Calculated properties

BN (F-43m), bromine interstitial migration, path: the lowest for long-range travel, charge +1 by r²SCAN (remark: not checked against measurements) -> Em 5.77 eV, migration volume (positive if pressure raises the barrier) 0.9 Å3, dE_m/dε for in-plane biaxial strain, (001) plane (ε > 0 in tension, min. over orientations) -213 meV/%, strain derivative of the migration barrier for biaxial strain in the (001) plane (tensile positive), maximum over orientations 60 meV/%, (∂Em/∂ε)_min over orientations, uniaxial stress along [110], tension positive -150 meV/%, max. dE_m/dε over orientations (uniaxial stress ∥ [110], tensile ε > 0) 179 meV/%
MoSi2 (I4/mmm), vacancy-mediated migration of antimony, occupying the Si lattice site, associated with a missing Si atom by PBEsol on r2SCAN geometries (remark: not checked against measurements; activation energies built on it missed their lab check) -> migration energy in the (001) plane 0.97 eV, upper limit on the migration energy for diffusion in all three dimensions 1.81 eV, peak energy of the highest impurity–vacancy exchange step, measured from the most strongly bound impurity–vacancy pair 0.80 eV